We ran scattering in proportion to the density of states in r2SCAN with spin-orbit coupling on rhombohedral Sb$_{2}$Sn$_{2}$Sr in R-3m, no. 166 (temperature: 300, doping: 20) and found that its thermopower at 300 K for electron doping of 10²⁰ cm⁻³ in the DOS scattering model is -50 μV K⁻¹ and its Seebeck coefficient at 300 K and a hole concentration of 10²⁰ cm⁻³ (scattering rate proportional to the DOS) is 18 μV K⁻¹.

We ran scattering in proportion to the density of states in r2SCAN with spin-orbit coupling on orthorhombic As$_{2}$Cs$_{2}$Ni in Cmcm, no. 63 (temperature: 300, doping: 20) and found that its thermopower at 300 K for electron doping of 10²⁰ cm⁻³ in the DOS scattering model is -138 μV K⁻¹ and its Seebeck coefficient at 300 K and a hole concentration of 10²⁰ cm⁻³ (scattering rate proportional to the DOS) is 302 μV K⁻¹.